compound & symmetry & case & functional & substitution energy [eV] \\
\hline
BTO & Pm-3m & nickel-for-titanium substitution (NiTi), sublattice concentration 1/8 & LDA & 8.65 \\
Si3CGe2 & Cm & nitrogen-for-carbon substitution (NC) (site 1 of 2), sublattice concentration 1/6 & PET-MAD-S 1.6 (machine-learned potential) & -1.09 \\